{"formula": "CaYCu4Si4", "sg": "P4/mmm, no. 123", "case": "face: (1 0 3)", "xc": "GGA-PBEsol", "surface energy of the lowest termination of (103) [J/m²]": 1.31}